Computed values

crystal; functional; remark; log10 of the backward rate constant in s⁻¹ (300 °C, per site at unit coverages)
loss of one H from SiH2OC(CH3)(CHC(CH3)(O))* to form SiHOC(CH3)(CHC(CH3)(O))* and H* on ruthenium (10-11); harmonic transition-state theory on rev-vdW-DF2; "this method missed its lab check on barriers; no saddle, as the path falls straight to the products; a reactant or product has no intact minimum; further bonds break past the saddle"; 13.1